[rev-vdW-DF2//r2SCAN+rVV10] H-passivated Si(110), reaction Si2H6(g) + H* → SiH3* + SiH4(g) (exchange with a surface group; the molecule's Si atom gives one of its own H atoms to the leaving group, and takes the surface's) at a surface Si atom, 1.25 nm² cell (remark: not checked against measurements): energy barrier measured from the adsorbed state = 1.71 eV, transition state energy with respect to the isolated reactants = 1.47 eV, barrier for the back reaction of the adsorbed products = 1.85 eV, overall kinetic barrier for reaction and desorption (largest cumulative climb between any state and a later one) = 1.71 eV
[ωB97M-V//r2SCAN+rVV10] a-SiO2 with a surface OH coverage of 4.1 per nm², reaction C2H5O* + H* → EtOH at a full inhibitor layer of ethanol (bound by EtOH + OH* → C2H5O* + H2O; 3.4 per nm²), 1.45 nm² cell (remark: r2SCAN+rVV10 missed its lab check on layers' densities and losses; a lower path may exist; one patch of a glass that a learned potential made; the products lie above the transition state; the slab has a lower form): E_a = 1.69 eV